Computed values

According to rSCAN, CuNi in Pm-3m (remark: doubtful: it includes the strain energy of another functional's geometry) has an energy per atom referenced to the CuPt-type structure of 73.10 meV atom⁻¹.
At the DFT (LDA) level, L10 NiFe in P4/mmm (remark: doubtful: it includes the strain energy of another functional's geometry) shows an energy per atom referenced to the CuPt-type structure of -55.29 meV atom⁻¹.